At the RPBE on r²SCAN geometries level, the recoil ejection of N from the surface of substrate-free single-layer h-BN (N recoil at polar 25° from the outward normal, random open azimuth, N outermost with 3 bonds to surface B atoms, 4.06 nm² slab cell, 0 K) (remark: not checked against measurements) shows an energy cost of removing a neutral nitrogen atom with all atomic positions fixed of 12.57 eV.